| crystal | symmetry | system | functional | result |
|---|---|---|---|---|
| NiRhAl2 | P4/mmm | (103) surface, no spin | DFT-r2SCAN | work function Φ 4.54 eV |
| orthorhombic Ca<sub>2</sub>NaCl<sub>5</sub> | Cmcm | - | r²SCAN+rVV10 | calculated density 1.97 g cm⁻³; energy above the convex hull of competing phases 51 meV/atom; energy of cohesion 4.11 eV atom⁻¹ |
| orthorhombic Fe<sub>2</sub>ScSiC | Cmcm | - | DFT-r2SCAN | modulus of rigidity 76 GPa; Young's modulus E 197 GPa |
| triclinic W<sub>8</sub>Lu<sub>7</sub>SrO<sub>32</sub> | P1 | - | r²SCAN+U | modulus of rigidity 71 GPa; Young's modulus E 185 GPa |
| monoclinic Cu2SiS3 | Cc | Be on Si's site | r²SCAN, against HSE06's band edges | acceptor CTL w.r.t. VBM 0.17 eV; energy separation between the deepest defect level and the nearest band edge 0.55 eV |
| Ag2CdGeS4 | Pmn21 | neutral S vacancy | r²SCAN+rVV10 | vacancy-induced change in total magnetic moment 0.00 Bohr magnetons |
| monoclinic Bi<sub>11</sub>Sr<sub>8</sub>PO<sub>38</sub> | P2 | - | DD-r²SCANH with spin-orbit coupling | calculated energy band gap 2.38 eV |
| monoclinic Hf<sub>4</sub>N<sub>3</sub> | C2/m | - | DFT-r2SCAN | cell volume per atom 13.2 Å³ per atom |